Simulation summary

At the ωB97X-D3(BJ) level, the transition state of the gas-phase ligand exchange IrCl(CO)3 + Si2H6 → IrH(CO)3 + SiH3SiH2Cl (singlet path, step 1 of 2) shows a Ir-Cl distance (bond that the reaction breaks) of 2.43 Å, a Ir-Cl Mayer bond order (bond that the reaction breaks) of 0.61, a Si-H distance (bond that the reaction breaks) of 1.69 Å, a Si-H Mayer bond order (bond that the reaction breaks) of 0.61, a Ir-H distance (bond that the reaction forms) of 1.70 Å and a Ir-H Mayer bond order (bond that the reaction forms) of 0.37.

At the ωB97X-D3(BJ) level, the transition state for protolytic elimination of HCl from IrCl3 + (CH3)2NNH2 to form Ir(CH3N(CH3)NH)Cl2 in the gas phase (along the triplet reaction coordinate) shows a Ir-Cl distance (breaking bond) of 2.76 Å, a Ir-Cl Mayer bond order (breaking bond) of 0.29, a H-N distance (breaking bond) of 1.45 Å, a H-N Mayer bond order (breaking bond) of 0.23, a Ir-N distance (forming bond) of 2.05 Å and a Ir-N Mayer bond order (forming bond) of 1.21.